GaAl3P4 [No. 215], substitutional Pt on the Al site (PtAl), chemically ordered alloy, elemental reservoirs (Δμ_i = 0 for all species) | r2SCAN with HSE06 band edges (remark: not checked against measurements) | formation energy with Fermi level in mid gap: 2.50 eV | most stable charge with Fermi level in mid gap: 0.00 e
galena (PbS) [Fm-3m], C on S's site, with the pure elements as reservoirs | r2SCAN+rVV10 with HSE06 band edges (remark: not checked against measurements) | formation energy with Fermi level in mid gap: 5.33 eV | most stable charge with Fermi level in mid gap: -2 e
wurtzite BeO [P63mc], interstitial Pd, with the pure elements as reservoirs | HSE06 (remark: a lower state may be missing; a hybrid suits this metal reservoir poorly; not checked against measurements) | formation energy with Fermi level in mid gap: 10.31 eV | most stable charge with Fermi level in mid gap: 0.00 e | formation energy with Fermi level at valence band top (charge +4): 1.37 eV | formation energy with Fermi level at valence band top (charge +3): 2.23 eV | formation energy with Fermi level at valence band top (charge +2): 3.72 eV | formation energy with Fermi level at valence band top (charge +1): 6.26 eV
Al2SbAs [P-4m2], Te on Sb's site, an ordered alloy, with the pure elements as reservoirs | r2SCAN+rVV10 with HSE06 band edges (remark: not checked against measurements) | formation energy with Fermi level in mid gap: -0.43 eV | most stable charge with Fermi level in mid gap: 1 e
InAl3As4 [No. 215], substitutional Nb on the In site (NbIn), chemically ordered alloy, elemental reservoirs (Δμ_i = 0 for all species) | rev-vdW-DF2 with HSE06 band edges (remark: not checked against measurements) | formation energy with Fermi level in mid gap: 1.92 eV | most stable charge with Fermi level in mid gap: 0.00 e
tetragonal BaTiO3, substitutional Si on the O site (SiO), at the 1b position with 2 titanium neighbors averaging 2.05 Å away, atoms exchanged with the elements in their pure form | rev-vdW-DF2 with HSE06 band edges (remark: the perfect host is probably unstable at 0 K; a lower state may be missing; an unsure finite-size correction; not checked against measurements) | formation energy with Fermi level in mid gap: 2.08 eV | most stable charge with Fermi level in mid gap: 6 e
GaAl7N8 [No. 8], substitutional Mn on the Al site (MnAl), chemically ordered alloy, 4b position with a first shell of 4 N at a mean radius of 1.89 Å, each μ fixed at its elemental-phase value | rev-vdW-DF2 with HSE06 band edges (remark: not checked against measurements) | formation energy with Fermi level in mid gap: 3.59 eV | most stable charge with Fermi level in mid gap: 0.00 e
zinc-blende GaP [F-43m], Rh on Ga's site, with the pure elements as reservoirs | rev-vdW-DF2 with HSE06 band edges (remark: not checked against measurements) | formation energy with Fermi level in mid gap: 1.43 eV | most stable charge with Fermi level in mid gap: 0.00 e